{"formula": "Rb₃Ag₂CaF₉", "sg": "P3̄m1", "xc": "DFT (r2SCAN)", "density of states effective mass for electrons [m₀]": 5.9, "effective density of states for electrons at T = 300 K [cm^-3]": 3.6e+20, "splitting between the lowest CB and the next like-spin CB [eV]": 0.02, "hole eff. mass [m₀]": 2.6, "hole density-of-states effective mass [m₀]": 5.1, "valence-band effective DOS at 300 K [cm^-3]": 2.9e+20}
{"formula": "Tl₃Sc(BO₃)₂", "sg": "P3̄m1", "xc": "DFT (r2SCAN)", "density of states effective mass for electrons [m₀]": 2.6, "effective density of states for electrons at T = 300 K [cm^-3]": 1.1e+20, "E_CB2 − E_CB1 [eV]": 0.21, "hole eff. mass [m₀]": 2.6, "hole density-of-states effective mass [m₀]": 4.5, "valence-band effective DOS at 300 K [cm^-3]": 2.4e+20}
{"formula": "B-V₂O₅", "xc": "DFT (r2SCAN)", "density of states effective mass for electrons [m₀]": 3.6, "effective density of states for electrons at T = 300 K [cm^-3]": 1.7e+20, "E_CB2 − E_CB1 [eV]": 0.19, "hole eff. mass [m₀]": 2.3, "hole density-of-states effective mass [m₀]": 3.4, "valence-band effective DOS at 300 K [cm^-3]": 1.6e+20}
{"formula": "Na₄Ac₃SbS₈", "sg": "R3̄m", "xc": "r²SCAN+rVV10", "density of states effective mass for electrons [m₀]": 0.75, "effective density of states for electrons at T = 300 K [cm^-3]": 1.6e+19, "E_CB2 − E_CB1 [eV]": 0.79, "hole eff. mass [m₀]": 0.89, "hole density-of-states effective mass [m₀]": 3.2, "valence-band effective DOS at 300 K [cm^-3]": 1.4e+20}
{"formula": "ZrI₄", "sg": "C2/c", "xc": "r²SCAN+rVV10", "density of states effective mass for electrons [m₀]": 2.7, "effective density of states for electrons at T = 300 K [cm^-3]": 1.1e+20, "E_CB2 − E_CB1 [eV]": 0.00, "hole eff. mass [m₀]": 2.2, "hole density-of-states effective mass [m₀]": 4.0, "valence-band effective DOS at 300 K [cm^-3]": 2e+20}
{"formula": "CuCrTiS₄", "sg": "Pnma", "xc": "DFT (r2SCAN)", "density of states effective mass for electrons [m₀]": 6.0, "effective density of states for electrons at T = 300 K [cm^-3]": 3.6e+20, "splitting between the lowest CB and the next like-spin CB [eV]": 0.00, "hole eff. mass [m₀]": 0.59, "hole density-of-states effective mass [m₀]": 0.52, "valence-band effective DOS at 300 K [cm^-3]": 9.5e+18}
{"formula": "C₈H₉BrO₂", "sg": "Pnma", "xc": "r²SCAN+rVV10", "density of states effective mass for electrons [m₀]": 7.3, "effective density of states for electrons at T = 300 K [cm^-3]": 4.9e+20, "E_CB2 − E_CB1 [eV]": 0.00, "hole eff. mass [m₀]": 2.8, "hole density-of-states effective mass [m₀]": 3.4, "valence-band effective DOS at 300 K [cm^-3]": 1.6e+20}
{"formula": "BaPm₂PdO₅", "sg": "P4/mbm", "xc": "DFT (r2SCAN)", "density of states effective mass for electrons [m₀]": 8.9, "effective density of states for electrons at T = 300 K [cm^-3]": 6.7e+20, "E_CB2 − E_CB1 [eV]": 0.00, "hole eff. mass [m₀]": 3.8, "hole density-of-states effective mass [m₀]": 9.4, "valence-band effective DOS at 300 K [cm^-3]": 7.2e+20}
{"formula": "Na₂Sr₃PuO₆", "sg": "C2/m", "xc": "DFT (r2SCAN)", "density of states effective mass for electrons [m₀]": 10, "effective density of states for electrons at T = 300 K [cm^-3]": 8.5e+20, "splitting between the lowest CB and the next like-spin CB [eV]": 0.48, "hole eff. mass [m₀]": 15, "hole density-of-states effective mass [m₀]": 9.2, "valence-band effective DOS at 300 K [cm^-3]": 7e+20}
{"formula": "CsRbY₂S₄", "sg": "P6̄m2", "xc": "r²SCAN+rVV10", "density of states effective mass for electrons [m₀]": 1.3, "effective density of states for electrons at T = 300 K [cm^-3]": 3.6e+19, "E_CB2 − E_CB1 [eV]": 0.29, "hole eff. mass [m₀]": 1.2, "hole density-of-states effective mass [m₀]": 3.8, "valence-band effective DOS at 300 K [cm^-3]": 1.8e+20}
{"formula": "Cs₂La₂CeS₆", "sg": "C2/m", "xc": "r²SCAN+rVV10", "density of states effective mass for electrons [m₀]": 33, "effective density of states for electrons at T = 300 K [cm^-3]": 4.8e+21, "E_CB2 − E_CB1 [eV]": 0.14, "hole eff. mass [m₀]": 2.1, "hole density-of-states effective mass [m₀]": 3.5, "valence-band effective DOS at 300 K [cm^-3]": 1.7e+20}
{"formula": "Y₂CuGe₄O₁₂", "sg": "P1̄", "xc": "DFT (r2SCAN)", "density of states effective mass for electrons [m₀]": 7.1, "effective density of states for electrons at T = 300 K [cm^-3]": 4.8e+20, "splitting between the lowest CB and the next like-spin CB [eV]": 1.50, "E_CBM(opposite spin) − E_CBM [eV]": 1.45, "hole eff. mass [m₀]": 3.9, "hole density-of-states effective mass [m₀]": 4.1}
{"formula": "C₁₃H₁₁N₃O₂", "sg": "P1̄", "xc": "r²SCAN+rVV10", "density of states effective mass for electrons [m₀]": 3.8, "effective density of states for electrons at T = 300 K [cm^-3]": 1.8e+20, "E_CB2 − E_CB1 [eV]": 0.41, "hole eff. mass [m₀]": 4.9, "hole density-of-states effective mass [m₀]": 5.0, "valence-band effective DOS at 300 K [cm^-3]": 2.8e+20}
{"formula": "CsTiCl₃", "sg": "C2/m", "xc": "r²SCAN+U+rVV10", "density of states effective mass for electrons [m₀]": 6.9, "effective density of states for electrons at T = 300 K [cm^-3]": 4.6e+20, "splitting between the lowest CB and the next like-spin CB [eV]": 0.00, "hole eff. mass [m₀]": 28, "hole density-of-states effective mass [m₀]": 10, "valence-band effective DOS at 300 K [cm^-3]": 8.5e+20}
{"formula": "Y₃SeBr₇", "sg": "P3m1", "xc": "r²SCAN+rVV10", "density of states effective mass for electrons [m₀]": 2.6, "effective density of states for electrons at T = 300 K [cm^-3]": 1.1e+20, "E_CB2 − E_CB1 [eV]": 0.00, "hole eff. mass [m₀]": 3.5, "hole density-of-states effective mass [m₀]": 5.6, "valence-band effective DOS at 300 K [cm^-3]": 3.3e+20}
{"formula": "AgMnIrCl₆", "sg": "P3̄1c", "xc": "r²SCAN+U", "density of states effective mass for electrons [m₀]": 6.6, "effective density of states for electrons at T = 300 K [cm^-3]": 4.2e+20, "splitting between the lowest CB and the next like-spin CB [eV]": 0.03, "hole eff. mass [m₀]": 4.3, "hole density-of-states effective mass [m₀]": 12, "valence-band effective DOS at 300 K [cm^-3]": 1e+21}
{"formula": "CsMg₂Zn₂P₃", "sg": "Pmmm", "xc": "DFT (r2SCAN)", "density of states effective mass for electrons [m₀]": 0.37, "effective density of states for electrons at T = 300 K [cm^-3]": 5.7e+18, "E_CB2 − E_CB1 [eV]": 0.30, "hole eff. mass [m₀]": 0.92, "hole density-of-states effective mass [m₀]": 1.7, "valence-band effective DOS at 300 K [cm^-3]": 5.5e+19}
{"formula": "AgPH2S4", "sg": "P1", "xc": "DFT (r2SCAN)", "density of states effective mass for electrons [m₀]": 2.7, "effective density of states for electrons at T = 300 K [cm^-3]": 1.1e+20, "E_CB2 − E_CB1 [eV]": 1.01, "hole eff. mass [m₀]": 2.3, "hole density-of-states effective mass [m₀]": 3.8, "valence-band effective DOS at 300 K [cm^-3]": 1.9e+20}
{"formula": "RbK3Tl4Cl8", "sg": "R-3m", "xc": "r²SCAN+rVV10", "density of states effective mass for electrons [m₀]": 0.50, "effective density of states for electrons at T = 300 K [cm^-3]": 8.9e+18, "E_CB2 − E_CB1 [eV]": 0.24, "hole eff. mass [m₀]": 3.0, "hole density-of-states effective mass [m₀]": 3.2, "valence-band effective DOS at 300 K [cm^-3]": 1.5e+20}
{"formula": "C8H7BrO2", "sg": "P21", "xc": "r²SCAN+rVV10", "density of states effective mass for electrons [m₀]": 5.5, "effective density of states for electrons at T = 300 K [cm^-3]": 3.2e+20, "E_CB2 − E_CB1 [eV]": 0.00, "hole eff. mass [m₀]": 3.4, "hole density-of-states effective mass [m₀]": 5.5, "valence-band effective DOS at 300 K [cm^-3]": 3.2e+20}
{"formula": "CsCr₃V₂Se₈", "sg": "C2/m", "xc": "DFT (r2SCAN)", "density of states effective mass for electrons [m₀]": 1.5, "effective density of states for electrons at T = 300 K [cm^-3]": 4.4e+19, "splitting between the lowest CB and the next like-spin CB [eV]": 0.04, "hole eff. mass [m₀]": 0.99, "hole density-of-states effective mass [m₀]": 1.7, "valence-band effective DOS at 300 K [cm^-3]": 5.4e+19}
{"formula": "C₄H₁₂AuN", "sg": "P4/nmm", "xc": "r²SCAN+rVV10", "density of states effective mass for electrons [m₀]": 2.3, "effective density of states for electrons at T = 300 K [cm^-3]": 8.9e+19, "E_CB2 − E_CB1 [eV]": 0.00, "hole eff. mass [m₀]": 2.1, "hole density-of-states effective mass [m₀]": 2.2, "valence-band effective DOS at 300 K [cm^-3]": 8.1e+19}
{"formula": "C10H8F6N8O", "sg": "Cc", "xc": "r²SCAN+rVV10", "density of states effective mass for electrons [m₀]": 11, "effective density of states for electrons at T = 300 K [cm^-3]": 9.5e+20, "E_CB2 − E_CB1 [eV]": 0.00, "hole eff. mass [m₀]": 31, "hole density-of-states effective mass [m₀]": 14, "valence-band effective DOS at 300 K [cm^-3]": 1.2e+21}
{"formula": "Cs3Sr2I2Cl5", "sg": "I4/mmm", "xc": "r²SCAN+rVV10", "density of states effective mass for electrons [m₀]": 0.37, "effective density of states for electrons at T = 300 K [cm^-3]": 5.8e+18, "E_CB2 − E_CB1 [eV]": 0.35, "hole eff. mass [m₀]": 3.4, "hole density-of-states effective mass [m₀]": 8.5, "valence-band effective DOS at 300 K [cm^-3]": 6.2e+20}
{"formula": "ScInGeBr₆", "sg": "P312", "xc": "r²SCAN+rVV10", "density of states effective mass for electrons [m₀]": 12, "effective density of states for electrons at T = 300 K [cm^-3]": 9.8e+20, "E_CB2 − E_CB1 [eV]": 0.00, "hole eff. mass [m₀]": 1.4, "hole density-of-states effective mass [m₀]": 1.7, "valence-band effective DOS at 300 K [cm^-3]": 5.7e+19}
{"formula": "La₂MgZnS₅", "sg": "Cmc2₁", "xc": "DFT (r2SCAN)", "density of states effective mass for electrons [m₀]": 0.79, "effective density of states for electrons at T = 300 K [cm^-3]": 1.8e+19, "E_CB2 − E_CB1 [eV]": 0.55, "hole eff. mass [m₀]": 0.97, "hole density-of-states effective mass [m₀]": 1.0, "valence-band effective DOS at 300 K [cm^-3]": 2.5e+19}
{"formula": "Li2RuO3", "sg": "C2/c", "xc": "DFT (r2SCAN)", "density of states effective mass for electrons [m₀]": 3.5, "effective density of states for electrons at T = 300 K [cm^-3]": 1.6e+20, "splitting between the lowest CB and the next like-spin CB [eV]": 0.15, "hole eff. mass [m₀]": 1.2, "hole density-of-states effective mass [m₀]": 1.8, "valence-band effective DOS at 300 K [cm^-3]": 6e+19}
{"formula": "NaTl₄Cl₅", "sg": "C2/m", "xc": "r²SCAN+rVV10", "density of states effective mass for electrons [m₀]": 0.65, "effective density of states for electrons at T = 300 K [cm^-3]": 1.3e+19, "E_CB2 − E_CB1 [eV]": 0.89, "hole eff. mass [m₀]": 1.3, "hole density-of-states effective mass [m₀]": 2.8, "valence-band effective DOS at 300 K [cm^-3]": 1.1e+20}
{"formula": "CsLuNb₆Cl₁₈", "sg": "P3̄1c", "xc": "DFT (r2SCAN)", "density of states effective mass for electrons [m₀]": 13, "effective density of states for electrons at T = 300 K [cm^-3]": 1.2e+21, "E_CB2 − E_CB1 [eV]": 0.00, "hole eff. mass [m₀]": 3.0, "hole density-of-states effective mass [m₀]": 5.4, "valence-band effective DOS at 300 K [cm^-3]": 3.1e+20}
{"formula": "NH₄PbCl₃", "sg": "R3", "xc": "DFT (r2SCAN)", "density of states effective mass for electrons [m₀]": 0.93, "effective density of states for electrons at T = 300 K [cm^-3]": 2.3e+19, "E_CB2 − E_CB1 [eV]": 0.53, "hole eff. mass [m₀]": 0.49, "hole density-of-states effective mass [m₀]": 0.48, "valence-band effective DOS at 300 K [cm^-3]": 8.4e+18}
{"formula": "Ba₂ZnSe₂F₂", "sg": "P4̄m2", "xc": "DFT (r2SCAN)", "density of states effective mass for electrons [m₀]": 0.36, "effective density of states for electrons at T = 300 K [cm^-3]": 5.4e+18, "E_CB2 − E_CB1 [eV]": 0.68, "hole eff. mass [m₀]": 1.5, "hole density-of-states effective mass [m₀]": 4.6, "valence-band effective DOS at 300 K [cm^-3]": 2.5e+20}
{"formula": "BaBi2Nb2O9", "sg": "I4/mmm", "xc": "DFT (r2SCAN)", "density of states effective mass for electrons [m₀]": 1.2, "effective density of states for electrons at T = 300 K [cm^-3]": 3.1e+19, "E_CB2 − E_CB1 [eV]": 0.04, "hole eff. mass [m₀]": 2.7, "hole density-of-states effective mass [m₀]": 4.6, "valence-band effective DOS at 300 K [cm^-3]": 2.5e+20}